PBEsol on HSE06 geometries predicts that niobium incorporated on the zirconium sublattice adjacent to the fluorine interstitial (Nb_{Zr}–F_{i}) in baddeleyite (zirconium dioxide) (charge -2, spin 1, about C1 symmetry, nucleus: Nb with 7 O at 2.07 to 2.35 Å, part of the defect and with the most spin) (remark: not checked against measurements) has an eQV_zz/h of the ⁹³Nb nucleus of -54.4 MHz.